Computed values

When iridium nickel phosphide (IrNiP) in P4/nmm is calculated with MACE-MPA-0 (machine-learned potential), the volume is 12.1 Å³ per atom.

We ran DFT (PBEsol) on VSiP in P4/nmm (cell parameters taken from TaSiP) and found that its calculated band gap is 0.00 eV.

When TaNbPd intermetallic in P4/nmm (-4.5% biaxial strain parallel to (001), zero out-of-plane strain) is calculated with DFT (LDA), the density of states within about 0.2 eV of the Fermi level is 0.675 states/eV per atom.

We ran HSE03 on copper indium antimonide (CuInSb) in I4mm and found that its calculated band gap is 0.00 eV.

When Na2BaBe2F8 in R-3m is calculated with PBE0, the calculated band gap is 9.88 eV.

When sodium tantalum selenide (Na3TaSe4) in I-42m is calculated with HSEsol, the calculated band gap is 3.10 eV.

We ran hybrid DFT (HSE06) on MgPt2Al intermetallic in P4/mmm (uniaxially strained by +1% along [001], zero transverse strain) and found that its density of states within about 0.2 eV of the Fermi level is 0.210 states/eV per atom and its mean Fermi velocity is 9.769 10⁵ m/s.

Experimentally, unstrained TiZnO3 (R-3) has a density of 5.12 g/cm³ (298 K). Experimentally, unstrained TiZnO3 (ilmenite, R-3) has a = 5.08, c = 13.933 Å. When ilmenite-type TiZnO3 in R-3 ((0001) plane strained biaxially by +2%) is calculated with hybrid DFT (HSE06), the lattice constant a is 5.175 Å, the lattice constant c is 13.72 Å, the density is 5.049 g/cm³, the mean distance to the nearest neighbour is 1.918 Å, the shortest distance from O to its first shell of neighbours is 1.884 Å and the longest distance from O to its first shell of neighbours is 2.276 Å.

We ran hybrid DFT (HSE06) on Ga2BaB2O7 in R32 and found that its lattice constant a is 5.032 Å, its lattice constant c is 25.72 Å, its density is 3.625 g/cm³ and its mean distance to the nearest neighbour is 1.576 Å.

We ran DFT (r2SCAN) on barium strontium scandium oxide (Ba2SrScO6) in Fm-3m (P = 4 GPa) and found that its density of states within about 0.2 eV of the Fermi level is 1.479 states/eV per atom.

We ran hybrid DFT (HSE06) on Pb2B2SiO7 in P-42_1m (cell parameters taken from Ca2B2SiO7) and found that its calculated smallest direct gap is 4.649 eV.

When barium tin sulfide (Ba3SnS4) in P4/mmm is calculated with DFT (r2SCAN), the lattice constant a is 4.457 Å, the lattice constant c is 12.56 Å, the density is 4.383 g/cm³ and the mean distance to the nearest neighbour is 3.057 Å.

We ran MACE-MPA-0 (machine-learned potential) on Co4NiPt4Cu intermetallic in Cm (P = 3 GPa) and found that its volume is 13.1 Å³ per atom.

We ran DFT (PBEsol) on NiMnTe2O8 in P-3m1 (remark: doubtful: the cell is unstable against strain in DFT) and found that its elastic constant C11 is 126.8 GPa, its elastic constant C12 is 176.6 GPa, its elastic constant C13 is 57.78 GPa, its elastic constant C33 is 181.9 GPa and its elastic constant C44 is 15.57 GPa.

When barium lutetium sulfide (Ba2Lu2S5) in Ima2 is calculated with DFT (r2SCAN), the density is 4.917 g/cm³, the mean distance to the nearest neighbour is 2.692 Å, the lattice constant a is 19.65 Å, the lattice constant b is 7.548 Å, the lattice constant c is 7.148 Å and the mean distance from the S site to its 2 nearest neighbours is 2.613 Å.

We ran DFT (PBEsol) on InAlGa4Y2N8 in Amm2 and found that its mean electron effective mass is 0.20 electron masses.

When Pd8Cd intermetallic in I4/mmm is calculated with DFT (r2SCAN), the volume is 15.4 Å³ per atom.

When cadmium mercury zinc sulfide (CdHg2Zn2S5) in R3m is calculated with PET-OMAD-S (machine-learned potential) (remark: without LO-TO splitting), the highest zone-center phonon frequency is 332 cm⁻¹.

We ran DFT (r2SCAN) on Al4InP4As in I-4 (cell parameters taken from GaAl4P4As) and found that its bulk modulus is 100 GPa.

We ran GLLB-SC on barium hafnium sulfide (Ba2HfS4) in Pbam and found that its hole mass (harmonic mean over directions) is 0.730 m_e.

We ran rev-vdW-DF2 on Li4NI in P4/nmm and found that its mean electron effective mass is 0.26 electron masses.

When WIr5Al4 in P4/mmm is calculated with DFT (PBEsol), the bulk modulus is 266 GPa.

We ran DFT (r2SCAN) on RePd2Co intermetallic in I4/mmm (cell parameters taken from MnPd2Co) (remark: doubtful) and found that its orbital moment of the most magnetic element is 0.157 μB.

We ran DFT (r2SCAN) on cobalt nickel silicide (CoNi4Si10) in C2/m and found that its lattice constant a is 12.56 Å, its lattice constant b is 3.793 Å, its lattice constant c is 9.269 Å, its density is 4.977 g/cm³, its mean distance to the nearest neighbour is 2.304 Å and its β of the conventional cell is 119.7 °.